Simulation summary

Co7AuIn4 in No. 187 was studied in AM05, where its density of states within about 0.4 eV of the Fermi level equals 1.420 states/eV per atom, its spin polarisation near the Fermi level equals -73.72 % and its largest spin moment on one atom equals 1.714 μB.

Within PBEsol, Hf3TaAl2C2 in No. 164 (P-3m1 order with 0% unlike pairs) is found to have a density of states within about 0.4 eV of the Fermi level of 0.335 states/eV per atom and an energy relative to the P3m1 order of 14.46 meV/atom.

Cr2FePt9 in P4/mmm was studied in HSE12, where its density of states within about 0.4 eV of the Fermi level equals 0.329 states/eV per atom, its spin polarisation near the Fermi level equals 1.17 % and its largest spin moment on one atom equals 3.888 μB.

Within rVV10, ZrCu4Al8 in No. 139 is found to have a density of states within about 0.4 eV of the Fermi level of 0.364 states/eV per atom, a shear modulus (Hill average) of 56.22 GPa, a Young's modulus (Hill average) of 144.3 GPa, an elastic constant C11 of 185.8 GPa, an elastic constant C12 of 84.59 GPa and an elastic constant C13 of 65.42 GPa.

Within LDA, Zr4Ti4CuAg3 in No. 8 (+3% biaxial strain in the (010) plane, other dimensions held) is found to have a density of states within about 0.4 eV of the Fermi level of 0.964 states/eV per atom.

ZrRuSi in No. 62 (-1.2% uniaxial strain along [001]) was studied in r2SCAN+SOC, where its density of states within about 0.4 eV of the Fermi level equals 0.426 states/eV per atom.

AlBNSb in No. 156 was studied in r2SCAN+rVV10, where its density of states within about 0.4 eV of the Fermi level equals 0.226 states/eV per atom.

ordered Mg2Ir2GaSi0.5Ge0.5 in No. 107 was studied in HSE06, where its density of states within about 0.4 eV of the Fermi level equals 0.230 states/eV per atom.

Within PBEsol, Cu4In3Bi in No. 8 is found to have a density of states within about 0.4 eV of the Fermi level of 0.353 states/eV per atom and an energy relative to the Pmm2 order of -5.441 meV/atom.

Ti3VMo4Pd4 in No. 25 was studied in PBEsol, where its density of states within about 0.4 eV of the Fermi level equals 0.685 states/eV per atom and its energy relative to the I4mm order equals -0.083 meV/atom.

Ru2Ni3PtAl6 in No. 123 was studied in PBEsol+SOC, where its density of states within about 0.4 eV of the Fermi level equals 0.390 states/eV per atom.

Within PBEsol, GdCo2Ge2 in I4/mmm (+4.5% shear strain between [001] and [100]) is found to have a density of states within about 0.4 eV of the Fermi level of 0.732 states/eV per atom, an energy relative to the unstrained cell of 8.974 meV/atom and a shear stress of 4.166 GPa.